Computed values

Mo2Pt3 (Immm) | r2SCAN | density ρ: 17.02 g/cm3 | cohesive energy per atom: 5.98 eV per atom | N(E<sub>F</sub>): 0.737 per eV per atom
BaGa<sub>3</sub>SbO<sub>5</sub> (#2) | r2SCAN | volume: 17.4 Å³ per atom